First-principles data

Within DFT (r2SCAN), Pb on Si's site in alpha-quartz SiO2 [P3221] (in its lowest form at each charge) (remark: a doubtful state; not checked against measurements) is found to have a relaxation volume (charge -2, Fermi level at the valence band top) of 28.4 Å³, a relaxation volume (charge -2, Fermi level at the conduction band bottom) of -1.5 Å³, a slope of the formation energy with tensile biaxial strain in the (001) plane (charge -2, Fermi level at the valence band top) of -162 meV/%, a slope of the formation energy with tensile strain under uniaxial stress along [100] (charge -2, Fermi level at the valence band top, minimum over orientations) of -110 meV/% and a slope of the formation energy with tensile strain under uniaxial stress along [100] (charge -2, Fermi level at the valence band top, maximum over orientations) of -11 meV/%.

Within binary-encounter-Bethe (BEB) theory on Hartree-Fock orbitals with an ωB97M-V threshold, gaseous WCl3 (name: tungsten trichloride) (remark: not checked against measurements; Hartree-Fock's electronic state may differ from DFT's) is found to have a total electron-impact ionization cross section at 70 eV of 13.7 Å², a total electron-impact ionization cross section at 100 eV of 13.2 Å², a total electron-impact ionization cross section at 200 eV of 10.3 Å², a total electron-impact ionization cross section at 500 eV of 5.99 Å² and a total electron-impact ionization cross section at 1000 eV of 3.61 Å².